First-principles data

ordered AlSb0.125As0.875 (space group F-43m, #216), F at an interstitial site, chemically ordered alloy
functional: r2SCAN meta-GGA
distance from the F atom to its nearest neighbour, Al (charge +1): 1.75 Å